Computed values

crystal & symmetry & system & functional & remark & result \\
\hline
L12 CrNi$_{3}$ & - & neutral O interstitial, supercell size: 32 atoms, chemical potential limit: Cr-rich & GGA-PBEsol & doubtful & E$_{form}$ 1.62 eV \\
CdGeN2 & Pna21 & - & HSE & - & atomic volume 13.1 Å³/atom \\